First-principles data

Q: What does GGA-PBEsol give for the neutral point defect Zr_Sn in A15 Zr3Sn (32-atom cell)?
A: The mean outward shift of the defect site's first shell of neighbours is -0.029 Å and the largest shift of a host atom is 0.050 Å.

Q: What does PBE+D3(BJ) give for a neutral Nb-on-Se antisite (site 2 of 4) in NbW3Se8 (Pmm2) (24-atom cell)?
A: The mean outward shift of the defect site's first shell of neighbours is 0.013 Å and the largest shift of a host atom is 0.182 Å.